First-principles data

Calculations on the gas-phase reaction SnBr4 + NH3 → SnBr3(NH2) + HBr with transition-state theory on CCSD(T)//PBE0-D3(BJ) (remark: not checked against measurements; the saddle lies below the separated products; the barrier from the reactants' complex may be much higher) yield a base-10 logarithm of the per-molecule reaction rate in s⁻¹ at 200 °C and p(co-reactant) = 100 Pa of -4.7, a base-10 logarithm of the per-molecule reaction rate in s⁻¹ at 300 °C and p(co-reactant) = 100 Pa of -3.3 and a base-10 logarithm of the per-molecule reaction rate in s⁻¹ at 400 °C and p(co-reactant) = 100 Pa of -2.3.